Formula & Symmetry & System & Functional & V/N [Å³ per atom] \\
\hline
Hf$_3$Ru$_4$Zn & No. 166 & +1% biaxial strain in the (0001) plane & r2SCAN+D3(BJ)-ATM & 16.0 \\